First-principles data

Calculations on Ta3WMo2 (Cmmm) with PET-OMAD-S (machine-learned potential) (remark: without LO-TO splitting) yield a highest Γ-point phonon frequency of 221 cm^-1.

Calculations on Rb3KZn2SnPb (#6) with r2SCAN yield an average volume per atom of 39.0 Å3/atom.

With r2SCAN, we obtain for Rh2NiAl4 (R-3m) a unit-cell parameter a of 4.139 angstrom and a unit cell dimension c of 20.03 angstrom.

Calculations on neutral S_Se (next to 2 Hf and 1 Zr) in a sheet of Hf2ZrS2Se4 (cell size N_atoms = 27) with HSE06 yield an ionisation energy of 6.43 eV.

With PBEsol, we obtain for HgZn2S3 (#156) an average electron effective mass of 0.10 m₀.

With BEEF-vdW, we obtain for Ni substituting for Mn in θ-MnN (I4/mmm) (1 in 16) a density of states within about 0.4 eV of the Fermi energy of 0.462 states/eV per atom, a spin polarisation near the Fermi level of 9.69 % and a largest single-site spin moment (m_max) of 3.247 Bohr magnetons.

Calculations on Mg8LaZn4 (#139) with r2SCAN yield a unit-cell parameter a of 9.760 angstrom and a unit cell dimension c of 5.548 angstrom.

With r2SCAN+rVV10, we obtain for Co_Ni in Ti3NiS6 (#163) (1-in-4 replacement) a substitution energy of 0.20 eV.

With PBE0, we obtain for a neutral O vacancy in Ba2MgSeO6 (Fm-3m) (40-atom cell) a theoretical widest band gap in the vicinity of the Fermi level of 3.007 eV and a theoretical energy of the lowest unoccupied state relative to the highest occupied state of 3.007 eV.

With r2SCAN, we obtain for a neutral O vacancy (5-fold site) in Ca2IrO4 (Cmmm) (28-atom cell) a maximum host-atom displacement Δr_max of 0.253 angstrom.

Calculations on neutral Zn_Pd (next to 4 Mo and 8 Pd) in MoPd6Zn (#123) (cell size N_atoms = 32) with r2SCAN+SOC yield a density of states within about 0.4 eV of the Fermi energy of 0.562 states/eV per atom.

Calculations on HfZr2TiN4 (#12) with rev-vdW-DF2 yield a density of states within about 0.4 eV of the Fermi energy of 0.377 states/eV per atom.